DFT results

## clean W(110) surface, reaction BuSH → C4H9* + S* + H* (in which further bonds part too; BuSH = butanethiol), A = 1.13 nm² per cell
RPBE//r²SCAN+rVV10 results
remark: not checked against measurements; other bonds change too
reaction energy (from the separated reactants to the adsorbed products, with the surface annealed): -3.31 eV

## AlN(0001) with θ(NH2) = 0.75 and θ(NH3) = 0.25 per top-layer Al atom, reaction N-H* + Ru(C6H6)(chd) → N-Ru(chd)(C6H6·H)* (Ru(C6H6)(chd) = (benzene)(1,3-cyclohexadiene)ruthenium), lateral cell area 1.00 nm², under 10 Pa of gas
transition-state theory on ωB97M-V//r²SCAN+rVV10 results
remark: r2SCAN+rVV10 missed its lab check on sticking probabilities; a higher saddle may lie on the way; a lower path may exist; the polar slab has an unscreened field; with estimated vibrations
log10 of the rate constant of the reaction from the adsorbed state in s⁻¹ (250 °C): -24.4

## amorphous phase of In-Ga-Zn-O with 1:1:2 cation stoichiometry, O atom (bonded to 1 Ga and 3 Zn; 3.74 Å from the defect) at an O vacancy holding one H (charge +1; as H on metal; the missing O was bonded to 1 In, 1 Ga and 2 Zn; nearest metals Zn at 1.6 Å, In at 2.0 Å, Ga at 2.5 Å, Zn at 3.1 Å and Zn at 3.3 Å)
r²SCAN results
remark: not checked against measurements; a learned potential made the glass; includes a lasting rearrangement of the glass; without the cell's charged background, about 0.2 eV higher per unit of positive charge; with the core hole its sign may differ
initial-state O 1s binding-energy shift (relative to its element's mean in the defect-free film): 0.37 eV
initial-state O 1s binding-energy shift (relative to the same atom without the defect): 0.37 eV

## wurtzite AlN with Zn on 8.33% of the cation sites and O on 8.33% of the anion sites, stress-free, one quasi-random Al44Zn4N44O4 cell
r²SCAN results
longitudinal sound speed along c at open circuit: 10.60 km/s

## gaseous AlH2(SiMe3), name: dihydrido(trimethylsilyl)aluminium
r²SCAN-D4//ωB97X-D3(BJ) results
remark: not checked against measurements
vertical ionization energy: 8.50 eV
adiabatic ionization energy: 7.67 eV
vertical electron affinity: 0.61 eV
adiabatic electron affinity: 0.83 eV
anion vertical detachment energy: 1.36 eV

## fluorinated α-Al2O3(0001), with 15.3 bridging F per nm², etch step *AlF3 + HCl(g) → *AlF3-Cl + H (on 1 O) (HCl splitting its H-Cl bond), 1.37 nm² cell
RPBE//r²SCAN+rVV10 results
remark: not checked against measurements; a surface atom is also pulled from its site; the reacting atom has left the lattice
reaction energy (from the separated reactants to the product): 0.52 eV

## rhodium silicide [Pnma, no. 62], suspended 0.47 nm diameter [001]-oriented nanowire, 8 atoms per unit cell, composition Rh4Si4
PBEsol on rescaled r²SCAN geometries results
remark: not checked against measurements; partly reconstructed from the ideal cut
excess energy over the bulk crystal (0 K): 1.678 eV/atom
excess energy per nominal surface area (0 K): 2.32 J/m²

## aqueous conversion of [Zr(SO3)(OH)2(H2O)4] (dodecahedral, singlet, ligand bound by 2 O) to [Zr(SO3)(OH)2(H2O)2] (octahedral, singlet, ligand bound by 2 O), balanced by liquid water; ligand, in any protonation state: sulfite
r²SCAN-D4/SMD//B3LYP-D4 with no outer waters results
remark: not checked against measurements
standard Gibbs energy change at 25 °C: -8.7 kJ/mol

## β-Si3N4(0001) with 6.0 NH2 and 6.0 NH per nm², Ga atom (in C4H10Ga; bonded to 2 C, and to 2 N of the surface) of the adsorbed product of the step N-H* + GaEt3 → N-GaEt2* + C2H6, coverage 0.67 per nm²
r²SCAN ΔSCF on r²SCAN+rVV10 geometries results
remark: not checked against measurements; the product may have lower forms
core-level Ga 2p3/2 binding-energy shift (relative to Ga bonded to 3 C in gaseous GaEt3): -2.44 eV
initial-state part of the Ga 2p3/2 shift (relative to Ga bonded to 3 C in gaseous GaEt3): -1.29 eV
final-state (screening) part of the Ga 2p3/2 shift (relative to Ga bonded to 3 C in gaseous GaEt3): -1.15 eV

## loss of the cyclic C(CHCH3)CHCHCHCH ligand from adsorbed Ru(cyclo-C(CHCH3)CHCHCHCH) to the Ru(0001) surface, leaving Ru*
harmonic transition-state theory on optB88-vdW//rev-vdW-DF2 results
remark: the same calculation in rev-vdW-DF2 missed its lab check on barriers; the barrier may be too low, as DFT didn't follow the whole path
log10 of the forward rate constant in s⁻¹ (200 °C): 8.1
log10 of the forward rate constant in s⁻¹ (300 °C): 8.9
log10 of the forward rate constant in s⁻¹ (400 °C): 9.6
log10 of the backward rate constant in s⁻¹ (300 °C, per site at unit coverages): 4.5

## reaction Rh(MeCp)(chd)(g) → Rh(s) + cyclo[C(CH2)CHCHCHCH](g) + C6H6(g) + 3/2 H2(g), chd: 1,3-cyclohexadiene
optB88-vdW//rev-vdW-DF2 results
remark: this method missed its lab check, putting depositions too far uphill
electronic reaction energy: 0.95 eV
reaction free energy with each gas at 1 bar (200 °C): -1.11 eV
reaction free energy with each gas at 1 bar (300 °C): -1.46 eV
reaction free energy with each gas at 1 bar (400 °C): -1.81 eV

## gas-phase ion-pair formation e⁻ + B(SMe)3 → B(SMe)2⁺ + SMe⁻ + e⁻
PBE0-D3(BJ)//ωB97X-D3(BJ) results
remark: not checked against measurements
thermochemical threshold energy at 0 K: 8.89 eV